Simulation summary

With TASK, we obtain for Ga on Hf's site near the interface of amorphous HfO2 on amorphous InGa3Zn2O8 (1.9 Å into the amorphous HfO2 from interface 1, at a site bonded to 6 O) (remark: one site in one model; shallow levels aren't counted) a stable charge with the Fermi level at the VBM of amorphous InGa3Zn2O8 of 1 e and a stable charge with the Fermi level at the CBM of amorphous InGa3Zn2O8 of -1 e.